{"formula": "K₅Np₃O₁₂", "sg": "P6̄2m, hexagonal", "xc": "r2SCAN+U", "maximum spin moment within an atomic sphere [Bohr magnetons]": 0.67}
{"formula": "Cs₂CdSnCl₆", "sg": "Fm3̄m, cubic", "xc": "r2SCAN+rVV10", "average net Bader charge per Cs atom [e]": 0.89, "average net Bader charge per Cd atom [e]": 1.21, "average net Bader charge per Sn atom [e]": 1.37, "average net Bader charge per Cl atom [e]": -0.73}
{"formula": "Cu₂PtSi", "sg": "Imm2, orthorhombic", "xc": "r2SCAN", "plasma frequency [eV]": 5.88, "root mean square (RMS) electron velocity on the Fermi surface [×10⁵ m/s]": 6.66, "electrical resistivity times electron MFP [×10⁻¹⁶ Ω m²]": 10.1, "minimum plasma energy ħω_p [eV]": 5.76, "maximum plasma frequency [eV]": 6.03, "ρλ along the most favorable axis [×10⁻¹⁶ Ω m²]": 9.89}
{"formula": "Zr₅In₄Al", "sg": "P4/mmm, tetragonal", "xc": "r2SCAN", "bulk modulus K [GPa]": 102}
{"formula": "Ti₂FeCoIr₂Ga₂", "sg": "P4̄m2, tetragonal", "xc": "r2SCAN", "titanium 3d density of states at the Fermi energy per eV per titanium atom": 0.21, "iron 3d density of states at the Fermi energy per eV per iron atom": 0.21, "cobalt 3d density of states at the Fermi energy per eV per cobalt atom": 0.22, "iridium 5d density of states at the Fermi energy per eV per iridium atom": 0.12, "gallium 4s density of states at the Fermi energy per eV per gallium atom": 0.009, "gallium 4p density of states at the Fermi energy per eV per gallium atom": 0.095}
{"formula": "BiNi₂BP₂O₁₀", "sg": "P2₁/m, monoclinic", "xc": "r2SCAN+U", "electron effective mass m_e* at 25° from the (001) normal [mₑ]": 16, "effective mass m_n* for electrons 25° away from the a axis [mₑ]": 35}
{"formula": "Ge2TeSe", "sg": "R-3m", "xc": "r2SCAN", "elastic constant C11 [GPa]": 115, "elastic constant C12 [GPa]": 20.4, "elastic constant C13 [GPa]": 34.9, "elastic constant C33 [GPa]": 98.0, "elastic constant C44 [GPa]": 63.9, "elastic constant C14 [GPa]": 21.5}
{"formula": "ZnNiF₅", "sg": "C2/c, monoclinic", "xc": "r2SCAN+U", "enthalpy of formation [eV per atom]": -2.14}
{"formula": "Sr₇Ge₃N₂", "sg": "Cmmm, orthorhombic", "xc": "r2SCAN", "average net Bader charge per Sr atom [e]": 1.32, "average net Bader charge per Ge atom [e]": -1.74, "average net Bader charge per N atom [e]": -2.02}
{"formula": "SrNdCuSe₃", "sg": "Cmcm, orthorhombic", "xc": "r2SCAN+rVV10", "enthalpy of formation [eV per atom]": -1.79}
{"formula": "C₈H₂Cl₂N₂O₂", "sg": "Pnma, orthorhombic", "xc": "r2SCAN+rVV10", "distance to the convex hull [meV per atom]": 306, "E_coh [eV per atom]": 5.39, "density ρ [g/cm³]": 1.77}
{"formula": "CsMgAsO₄", "sg": "R3̄, rhombohedral", "xc": "r2SCAN", "bulk/shear modulus ratio": 1.90, "longitudinal elastic wave velocity (v_l) [km s⁻¹]": 4.47, "sound velocity v_T (shear mode) [km s⁻¹]": 2.48, "mean acoustic wave velocity [km s⁻¹]": 2.77, "Debye temperature [K]": 322, "amorphous limit of the lattice thermal conductivity [W/m-K]": 0.80}
{"formula": "CrSeS", "sg": "P6₃mc, hexagonal", "xc": "r2SCAN+rVV10", "mean Cr Bader volume [Å³]": 9.5, "mean Se Bader volume [Å³]": 24.1, "mean S Bader volume [Å³]": 22.3}
{"formula": "Sr₂HgIrO₆", "sg": "R3̄, rhombohedral", "xc": "r2SCAN", "m_e* (DOS) [mₑ]": 1.1, "N_c at 300 K [cm⁻³]": 2.8e+19, "spacing of the two lowest conduction bands in the spin channel of the CBM [eV]": 0.34, "valence-band hole effective mass [mₑ]": 3.0, "valence-band density-of-states effective mass [mₑ]": 3.0, "valence-band effective DOS at 300 K [cm⁻³]": 1.3e+20}
{"formula": "CsAgTe₃", "sg": "C2/c, monoclinic", "xc": "r2SCAN+rVV10", "average net Bader charge per Cs atom [e]": 0.77, "average net Bader charge per Ag atom [e]": 0.09, "average net Bader charge per Te atom [e]": -0.29}
{"formula": "In2HfF6", "sg": "P-3m1", "xc": "r2SCAN+rVV10", "In 5s electron count per atom (filled states)": 1.7, "occupied In 5s band center relative to the valence band maximum [eV]": -1.21, "In 5p electron count per atom (filled states)": 0.5, "occupied In 5p band center relative to the valence band maximum [eV]": -3.73, "Hf 5d electron count per atom (filled states)": 1.5, "occupied Hf 5d band center relative to the valence band maximum [eV]": -5.41}